Simulation summary

With PBEsol, we obtain for a (11-20)-oriented AlGaInSb3 surface (No. 156) (thickness t = 6.7 Å) an average nearest-neighbor distance of 2.684 Å, a film thickness t from the outermost nuclear positions of 5.238 Å and a minimum distance between any two atoms of 2.637 Å.
With PBE, we obtain for the (001) surface of Cd2P3Cl (C2/c) (3.8 Å film) an average nearest-neighbor distance of 2.370 Å, a film thickness t from the outermost nuclear positions of 2.354 Å and a minimum distance between any two atoms of 2.189 Å.
Calculations on a two-dimensional structure of skippenite (Bi2Se2Te) (2 ML) with LDA (VWN) yield a hole conductivity effective mass (directional harmonic mean) of 0.276 m_0.
With LDA, we obtain for a (11-20)-oriented Al3CuCo surface (No. 156) (thickness t = 8.1 Å) a vacuum work function of 4.8 eV.
With WC, we obtain for a (11-20)-oriented WC-type WN surface (thickness t = 5.7 Å) (remark: doubtful: it includes the strain energy of another functional's geometry) a surface energy per unit area of 2.0 J/m^2.
Calculations on a (010)-oriented AlB3N2P2 surface (No. 8) (thickness t = 6.1 Å) with r²SCAN yield an electron affinity χ of 3.8 eV.
With r²SCAN, we obtain for a (111)-oriented vacancy-ordered double perovskite PdRb2Cl6 surface (thickness t = 22.8 Å) an average nearest-neighbor distance of 2.586 Å, a film thickness t from the outermost nuclear positions of 19.89 Å and a minimum distance between any two atoms of 2.328 Å.
Calculations on RuRh2Al3 (P-3m1) with SCAN (remark: doubtful: it includes the strain energy of another functional's geometry) yield a mixing energy relative to RuAl and RhAl in the Pm-3m structure of -67.38 meV atom⁻¹.
With HSE06@PBE, we obtain for a (001)-oriented CaO surface (thickness t = 14.5 Å) a calculated minimum vertical band gap of 4.324 eV. In experiments on bulk CaO (NaCl structure, Fm-3m), the smallest direct gap is 6.88 eV (2 K, at X).
Calculations on the (110) surface of zinc-blende SiGe (F-43m) (15.9 Å film, hydrogen-capped) with HSE06@PBE yield a VBM depth below vacuum of 4.8 eV.
Calculations on the (0001) surface of hcp Ni (P63/mmc) (10.0 Å film) with MACE-MPA-0 (machine-learned potential) yield a surface energy per unit area of 2.6 J/m^2. Experimentally, Ni (Fm-3m) has a mean surface energy of 2.28 J/m² (crystal-vapor).
With MACE-MPA-0 (machine-learned potential), we obtain for MoZrLi2O6 (No. 148) a B0 of 127 GPa.
With PET-OMat-S (machine-learned potential), we obtain for W2NbSiGe5 (No. 8) a formation energy from the elements of -0.1 eV per atom.
Calculations on the (100) surface of orthorhombic CaZrO3 (Pnma) (11.6 Å film) with LDA (remark: doubtful: it includes the strain energy of another functional's geometry) yield a surface energy per unit area of 1.5 J/m^2.
With r2SCAN+D3(BJ), we obtain for a (110)-oriented ordered NaBr0.5Cl0.5 surface (No. 123) (thickness t = 14.4 Å) a VBM depth below vacuum of 6.9 eV.
With LDA, we obtain for a (11-20) slab of melonite (NiTe2) (thickness t = 9.6 Å) a density of electronic states g(E) within roughly 0.2 eV on either side of the Fermi level of 0.577 states/eV per atom.
With MACE-MPA-0 (machine-learned potential), we obtain for ordered Ta0.5Nb0.5P (No. 25) a volume per atom of 15 Å³ per atom.
With HSE06@PBE, we obtain for a thin (100)-oriented layer of ordered GaP0.5As0.5 (~8 Å thick ({11-20} of the parent hexagonal lattice)) a calculated E_gap of 2.2 eV.
Calculations on Ge2SiN4 (Fd-3m) with HSE06@PBE yield a calculated maximum gap around the Fermi energy of 2.940 eV and a calculated energy separation between the highest filled and lowest empty states of 2.940 eV.
Calculations on ordered Hf0.5Zr0.5Si0.5Ge0.5O4 (No. 119) with PBE yield a volume per atom of 12 Å³ per atom.
With PBEsol, we obtain for Sn3Ge3SeS2Te3 (No. 8) a density ρ of 5.958 g/cm³, an average nearest-neighbor distance of 2.795 Å, a unit cell dimension a of 7.158 Å, a b lattice parameter of 12.40 Å, a lattice parameter c of 7.308 Å and a conventional-cell β of 109.1 degrees.
Calculations on Co8WNbTi2 (No. 25) with PBEsol yield a unit cell dimension a of 4.642 Å, a b lattice parameter of 4.642 Å and a lattice parameter c of 6.571 Å.
Calculations on NiIrRu2Si8 (No. 10) with PBEsol yield a volume per atom of 14 Å³ per atom.
Calculations on neutral antisite nickel on the carbon sublattice in Ni2HfCaC2 (No. 115) (pure-element reservoirs, 24-atom supercell) with LDA yield an E_f of 2.8 eV.